Simulation summary

Within GGA-PBE, Hf2NbC3 (Immm, orthorhombic) (remark: doubtful: it includes the strain energy of another functional's geometry) is found to have an enthalpy of mixing ΔH_mix from the Fm-3m end members HfC and NbC of -14.21 meV/atom.